With r2SCAN+rVV10, we obtain for the ligand transfer F* + BBr3 → Br* + BFBr2, which hands Br to a top Hf atom (originally bonded to 5 F and 3 O) on fluorinated (-111) facet of m-HfO2 carrying 18.3 F per square nanometre (1.31 nm² surface cell) (remark: a surface atom is also pulled from its site; the product has a lower form; the starting site has a lower form; the surface is metastable, as it has a lower form) a zero-point energy correction to the reaction energy, from separated reactants to separated products of 0.01 eV.

Calculations on the complex formed by a substitutional Mg impurity at the Si site and the Si vacancy (Mg_Si–V_Si) in 4H-silicon carbide (space group P6_3mc) (4H polytype, charge +1, spin 3/2, on the quasi-cubic site of Si and the quasi-cubic site of Si, about C1 symmetry, nucleus: C with 3 Si at 1.84 to 1.86 Å, with the most spin, mean of 2 alike) with r2SCAN on HSE06 geometries (remark: a state with opposed spins is lower; the ground state is unsure; in a test radical the isotropic part was over 25% off the all-electron value) yield an A_iso(¹³C) of 53.1 MHz and a ¹³C anisotropic hyperfine parameter b (A∥ = a + 2b) of 21.3 MHz.

Calculations on C2H4 on Mo(321) with detailed balance with unit sticking on optB88-vdW//rev-vdW-DF2 (remark: the same calculation in rev-vdW-DF2 missed its lab check on binding energies) yield a log10 k_des (s⁻¹) at 200 °C of -0.3, a log10 k_des (s⁻¹) at 300 °C of 2.8 and a log10 k_des (s⁻¹) at 400 °C of 4.9.

With DFT (PBEsol), we obtain for wurtzite BeO with 8.33% Zn on the cation sublattice (stress-free, Be44Zn4O48 SQS supercell, one configuration) (remark: not checked against measurements) a cell parameter a of 2.740 Å and a cell length c of 4.443 Å.

Calculations on a Ga atom (bonded to 4 O at 1.82 to 1.91 Å) in InGaZnO4 in a low-density amorphous state at 5.53 g/cm³ (melt-quench model no. 6, without defects) with r2SCAN with semicore states (remark: such values missed their lab check; a learned potential made the glass; the sign means little, as η is near 1) yield a C_Q (e²qQ/h) of ⁷¹Ga of 20.0 MHz.

Calculations on a surface N atom (bonded to H and Si, and to Hf of the adsorbate; 0.1 Å above the adsorbate-free surface's top heavy atom; one of 2 alike) beside the adsorbed product of the step N-H* + N-Hf(NMe2)3* → (N)2Hf(NMe2)2* + HNMe2 (earlier: Hf(NMe2)4 binds at N-H and loses NMe2 as HNMe2) on β-Si3N4(0001) with 6.0 NH2 and 6.0 NH per nm² (coverage 0.67 per nm²) with HSE06 ΔSCF on r2SCAN+rVV10 geometries (remark: its lab check passed, but had no case like this; the product may have lower forms) yield a N 1s core ionization energy (relative to the vacuum level of the surface with no adsorbate, calibrated using one experimental peak) of 400.64 eV and a N 1s CLS relative to the substrate component of 0.20 eV.

With r2SCAN+rVV10, we obtain for polar orthorhombic (Pca21) HfO2 with Ca on 3.12% of the cation sites and compensating vacancies on 1.56% of the O sites ((001) film at +3% biaxial strain, one quasi-random Hf31CaO63 cell) (remark: not checked against measurements) a cell parameter a of 5.392 Å, a b of 5.172 Å and a cell length c of 4.983 Å.

With ωB97M-V/SMD//B3LYP-D4, we obtain for the intermediate in the aqueous cleavage of the Ga-As bond of Ga(OH)2(H2O)-AsH2 (a cluster model of GaAs) by water (1 further explicit water, in pure water, hydrolysis; at this point: with the bond whole and no new group other than water on the metal) a Wiberg bond order between the central Ga and the leaving As of 0.64, an IAO charge on the central Ga atom of 1.21 e and a partial charge on the leaving arsenic from intrinsic atomic orbital analysis of 0.37 e.

With PBEsol on rescaled r2SCAN geometries, we obtain for a freestanding 1.58-nm-diameter nanowire oriented along the [111] direction of aluminum (Al) (space group Fm-3m) (85 atoms in one repeat length) (remark: this method missed its lab check on elements' work functions) an electron work function of 4.02 eV.

With binary-encounter-Bethe (BEB) theory on Hartree-Fock orbitals with an ωB97M-V threshold, we obtain for gaseous CHF2CH2 (name: 2,2-difluoroethyl radical) (remark: not checked against measurements) an electron energy at the ionization cross section maximum of 102 eV.

With ωB97M-V/SMD//B3LYP-D4 with no outer waters, we obtain for [InI(H2O)5]²⁺(aq) (singlet with an octahedral ligand arrangement) a highest occupied MO energy of -9.703 eV, a LUMO energy level (E_LUMO, potentially a diffuse state) of -0.310 eV, an implicit solvation energy of -1011.0 kJ/mol and a molecular dipole moment referenced to the center of mass of 24.53 D.

Calculations on a C atom (in CF2; bonded to 2 F, and to O and Si of the surface) of reacted CF2 (turned into CHF2O (with OH from the slab, on Si)) on α-quartz SiO2(0001) with 9.7 geminal silanols per nm² (coverage 0.70 per nm²) with PBEsol ΔSCF on r2SCAN+rVV10 geometries (remark: its lab check passed, but had no case like this; other products may be lower) yield a C 1s core ionization energy (relative to the vacuum level of the surface with no adsorbate, calibrated using one experimental peak) of 295.87 eV.

With B3LYP-D4/C-PCM, we obtain for the third transition state in the aqueous cleavage of the Si-O bond of Si(OSi(OH)3)2F-OSi(OH)3 (a cluster model of SiO2) by HF (3 further explicit waters, etchant at 1 mol/L, associative path; at this point: Si-O breaks) an interatomic distance r(Si-O) for the bond to the departing group of 2.170 Å and an imaginary frequency magnitude of 84 1/cm.

With DFT (PBEsol), we obtain for the band of the Si-H stretch of SiH3 bonded to Si (2 modes per cell) at the reacting site after the step Si2H6(g) → Si2H5* + H* (at two bonded surface atoms (bare Ge and bare Ge)) on otherwise hydrogen-terminated Si(110) surface (cell area 1.3 nm²) (remark: not checked against measurements; the product may have lower forms) an out-of-plane IR intensity per cell of 60 km/mol.

With unimolecular rate theory on ωB97M(2)//PBE0-D3(BJ), we obtain for gaseous Zr(N(CH3)2)3Cp (10 Pa in a N2 background of 100 Pa) (remark: the same calculation in ωB97M-V missed its lab check on main-group rates) a log10 of the total unimolecular decomposition rate constant in s⁻¹ at 100 °C, one-step channels of -9.7, a log10 of the total unimolecular decomposition rate constant in s⁻¹ at 200 °C, one-step channels of -3.7, a log10 of the total unimolecular decomposition rate constant in s⁻¹ at 300 °C, one-step channels of 0.2, a log10 of the total unimolecular decomposition rate constant in s⁻¹ at 400 °C, one-step channels of 2.3 and a T_dec (total one-step unimolecular decomposition rate = 0.01 s⁻¹) of 240 °C.

Calculations on the Frank partial of vacancy type in GaAs (space group F-43m) (Burgers vector 1/3⟨111⟩, line along ⟨110⟩, fault plane (111), core structure: 5/7 ring, with every atom fourfold, dipole array with cores 17 Å apart) with HSE06 on r2SCAN geometries (remark: this method missed its lab check; the cell has little or no gap, so it may not be converged; bands overlap or are partly filled) yield a highest occupied level relative to the bulk VBM, over both cores (bulk band gap 1.36 eV) of 0.60 eV and an energy of the lowest empty state with respect to the top of the bulk valence band, taken over both cores, at a bulk energy gap of 1.36 eV of 0.72 eV.